Computed values

Calculations on the gallium dopant replacing silicon at site 4 of atomic plane 3 (coordinated by 4 Si) at the interface between silicon and amorphous Ti0.33Si0.67, sample 2 with r2SCAN meta-GGA yield a change in volume relative to the undoped structure of -2.25 Å3, a residual energy following removal of the dopant impurity of -9e-05 eV and an absolute residual ΔV after dopant removal of 0.40 Å3.

With r2SCAN (VASP), we obtain for O2 on a clean Rh monolayer on Ir(111) an activation energy for O2 dissociation of 0.00 eV, an O2 adsorption energy (dissociative) of -4.08 eV and a surface work function (WF) before interaction with the incident O2 of 4.99 eV.

Calculations on H3Si–SiH3 bond insertion by CF2 with CCSD(T) (Psi4, basis: cc-pV(T+d)Z) yield an energy barrier of the insertion reaction of 65.15 kJ/mol.

With r2SCAN (VASP, on a learned potential's structure, cutoff ev: 450, mesh ang: 34, semicore: True), we obtain for a (31-40) GB in Ru a grain boundary energy (GBE) of 1.968 J/m².

With RPA (GPAW), we obtain for O* on the Ag(111)-supported Os monolayer with -3% applied strain an adsorption energy of atomic oxygen at 1/4 monolayer coverage of -3.41 eV.

With r2SCAN meta-GGA, we obtain for a Σ19(331) GB in Cu a grain boundary energy (GBE) of 0.916 J/m², an excess free volume of 0.262 angstrom and a RA of 0.204 fΩ m².

With r2SCAN meta-GGA, we obtain for a Σ5(100) twist grain boundary in Cu with C at interstitial site 1 an excess free volume of 0.412 angstrom and a RA of 0.49 fΩ m².

With r2SCAN (our DFT code, mesh ang: 32, transmission mesh ang: 130), we obtain for a Σ5(310) boundary in Co with co-segregated P (interstitial position 2) and B (open substitutional position) a RA of 1.004 fΩ m².

Calculations on O adsorbed on monolayer Cu on Pt(111) with the mean of r2SCAN and BEEF-vdW yield a differential O adsorption energy from 1/2 to 1 ML of 0.21 eV and an E(swapped) − E(unswapped) for the top two layers under oxygen of 0.12 eV atom⁻¹.

Calculations on a (11-21) grain boundary in Ru with O in hole 2 with r2SCAN meta-GGA yield an average segregation energy per defect of -0.9 eV, a grain boundary energy (GBE) of 0.33 J/m² and an excess free volume of 0.445 angstrom.

Calculations on oxygen on Lu(0001) with the mean of r2SCAN and BEEF-vdW yield an adsorption energy of atomic oxygen at 1/4 monolayer coverage of -6.32 eV and an E(swapped) − E(unswapped) for the top two layers under oxygen of 0.00 eV atom⁻¹.

Calculations on a Σ11(113) CSL boundary in Ir with N occupying interstice 1 in a 2-fold enlarged cell with LDA (VASP, on a learned potential's structure, spin orbit: True) yield an average segregation energy per defect of 0.19 eV and a grain boundary energy (GBE) of 0.73 J/m².